Computed values

Formula & Symmetry & Case & Theory & Electronic DOS in a window of about ±0.2 eV centered on the Fermi energy [states/eV per atom] \\
\hline
Sc3NiAl5 & P-62m & (10-10) surface, 11.6 Å film & SG4 & 0.681 \\